When H5K3Zn (I4/mcm, #140) is calculated with r2SCAN meta-GGA, the shear modulus is 12.9 GPa, the Young's modulus is 31.3 GPa, the Poisson ratio is 0.21, the density is 2.01 g/cm³, the hydrostatic bulk modulus is 17.9 GPa and the universal anisotropy index is 0.17.
We ran r2SCAN meta-GGA on CaIrNP (P4/nmm, #129) and found that its shear modulus is 89.5 GPa, its Young's modulus is 226 GPa, its Poisson ratio is 0.26, its density is 7.61 g/cm³, its hydrostatic bulk modulus is 158 GPa and its universal anisotropy index is 0.38.
We ran r2SCAN meta-GGA on KFeUS3 (Cmcm) and found that its shear modulus is 15.6 GPa, its Young's modulus is 40.2 GPa, its Poisson ratio is 0.29, its density is 4.93 g/cm³, its hydrostatic bulk modulus is 29.6 GPa and its universal anisotropy index is 7.8.
When calcium peroxide (Immm, #71) is calculated with r2SCAN meta-GGA, the shear modulus is 42.1 GPa, the Young's modulus is 111 GPa, the Poisson ratio is 0.32, the density is 3.14 g/cm³, the hydrostatic bulk modulus is 101 GPa and the universal anisotropy index is 2.7. Experiment gives CaO2 (I4/mmm) a density of 3.23 g/cm³.
We ran r2SCAN meta-GGA on Ca2RhZn (P21/m, #11) and found that its shear modulus is 23.1 GPa, its Young's modulus is 59.0 GPa, its Poisson ratio is 0.28, its density is 4.31 g/cm³, its hydrostatic bulk modulus is 43.8 GPa and its universal anisotropy index is 0.23.
When AlErPd (Pnma, #62) is calculated with r2SCAN meta-GGA, the shear modulus is 36.6 GPa, the Young's modulus is 98.8 GPa, the Poisson ratio is 0.35, the density is 8.65 g/cm³, the hydrostatic bulk modulus is 108 GPa and the universal anisotropy index is 0.72.
We ran r2SCAN+rVV10 on CH3KN2O (Pbca, #61) and found that its shear modulus is 11.8 GPa, its Young's modulus is 30.6 GPa, its Poisson ratio is 0.30, its density is 1.95 g/cm³, its hydrostatic bulk modulus is 24.9 GPa and its universal anisotropy index is 0.59.
We ran r2SCAN+rVV10 on Ca3YSb2 (Immm) and found that its shear modulus is 30.4 GPa, its Young's modulus is 74.0 GPa, its Poisson ratio is 0.22, its density is 4.08 g/cm³, its hydrostatic bulk modulus is 42.6 GPa and its universal anisotropy index is 0.21.
We ran r2SCAN meta-GGA on B4O12Sc3Y (P-1, #2) and found that its shear modulus is 76.8 GPa, its Young's modulus is 200 GPa, its Poisson ratio is 0.30, its density is 3.64 g/cm³, its hydrostatic bulk modulus is 162 GPa and its universal anisotropy index is 0.84.
We ran r2SCAN meta-GGA on AlAuN2Ti4 (P-6m2, #187) and found that its shear modulus is 106 GPa, its Young's modulus is 266 GPa, its Poisson ratio is 0.25, its density is 6.98 g/cm³, its hydrostatic bulk modulus is 177 GPa and its universal anisotropy index is 0.04.
When La2ZnSi3 (Fmmm) is calculated with r2SCAN meta-GGA, the shear modulus is 65.1 GPa, the Young's modulus is 157 GPa, the Poisson ratio is 0.20, the density is 5.42 g/cm³, the hydrostatic bulk modulus is 86.9 GPa and the universal anisotropy index is 0.18.
When CuGe2LaPd (I-4m2, #119) is calculated with r2SCAN meta-GGA, the shear modulus is 49.4 GPa, the Young's modulus is 129 GPa, the Poisson ratio is 0.30, the density is 8.00 g/cm³, the hydrostatic bulk modulus is 108 GPa and the universal anisotropy index is 0.17.
We ran r2SCAN meta-GGA on BaSn(PO4)2 (C2/m) and found that its shear modulus is 41.6 GPa, its Young's modulus is 104 GPa, its Poisson ratio is 0.25, its density is 4.34 g/cm³, its hydrostatic bulk modulus is 58.4 GPa and its universal anisotropy index is 0.89. Experiment gives BaSn(PO4)2 (C2/m) a density of 4.369 g/cm³ (single crystal, 298 K, X-ray density, single-crystal X-ray diffraction).
We ran r2SCAN meta-GGA on Al8LaSc3 (P3m1, #156) and found that its shear modulus is 61.7 GPa, its Young's modulus is 149 GPa, its Poisson ratio is 0.21, its density is 3.53 g/cm³, its hydrostatic bulk modulus is 84.1 GPa and its universal anisotropy index is 0.10.
We ran r2SCAN+rVV10 on C7H8N4 (P21212, #18) and found that its shear modulus is 3.6 GPa, its Young's modulus is 10.0 GPa, its Poisson ratio is 0.37, its density is 1.46 g/cm³, its hydrostatic bulk modulus is 12.0 GPa and its universal anisotropy index is 3.6.
We ran r2SCAN+rVV10 on BaCaS2 (P63/mmc) and found that its shear modulus is 31.2 GPa, its Young's modulus is 78.2 GPa, its Poisson ratio is 0.25, its density is 3.69 g/cm³, its hydrostatic bulk modulus is 52.6 GPa and its universal anisotropy index is 0.17.
When La2Pd9Sr (R-3m, #166) is calculated with r2SCAN meta-GGA, the shear modulus is 32.4 GPa, the Young's modulus is 88.9 GPa, the Poisson ratio is 0.37, the density is 9.50 g/cm³, the hydrostatic bulk modulus is 117 GPa and the universal anisotropy index is 1.3.
When C10H12N8S2Zn (C2/c, #15) is calculated with r2SCAN+rVV10, the shear modulus is 3.8 GPa, the Young's modulus is 10.5 GPa, the Poisson ratio is 0.36, the density is 1.62 g/cm³, the hydrostatic bulk modulus is 10.4 GPa and the universal anisotropy index is 3.0.
When Nb4Ru5Pt (C2/m) is calculated with r2SCAN meta-GGA, the shear modulus is 98.5 GPa, the Young's modulus is 262 GPa, the Poisson ratio is 0.33, the density is 11.5 g/cm³, the hydrostatic bulk modulus is 255 GPa and the universal anisotropy index is 0.23.
When Rh3B2 (Fdd2) is calculated with r2SCAN meta-GGA, the shear modulus is 66.1 GPa, the Young's modulus is 182 GPa, the Poisson ratio is 0.38, the density is 9.48 g/cm³, the hydrostatic bulk modulus is 243 GPa and the universal anisotropy index is 3.2.
We ran r2SCAN meta-GGA on Sc5IrAu4 (P4/mmm) and found that its shear modulus is 38.3 GPa, its Young's modulus is 104 GPa, its Poisson ratio is 0.36, its density is 10.6 g/cm³, its hydrostatic bulk modulus is 126 GPa and its universal anisotropy index is 1.3.
When InMo3Se3 (P63/m) is calculated with r2SCAN meta-GGA, the shear modulus is 20.3 GPa, the Young's modulus is 52.1 GPa, the Poisson ratio is 0.28, the density is 6.67 g/cm³, the hydrostatic bulk modulus is 30.0 GPa and the universal anisotropy index is 4.7.
We ran r2SCAN meta-GGA on PtSnTb (Pnma, #62) and found that its shear modulus is 46.3 GPa, its Young's modulus is 123 GPa, its Poisson ratio is 0.33, its density is 12 g/cm³, its hydrostatic bulk modulus is 118 GPa and its universal anisotropy index is 0.37.
When Sr4P (Fdd2) is calculated with r2SCAN+rVV10, the shear modulus is 11.0 GPa, the Young's modulus is 27.6 GPa, the Poisson ratio is 0.25, the density is 2.80 g/cm³, the hydrostatic bulk modulus is 18.6 GPa and the universal anisotropy index is 0.58.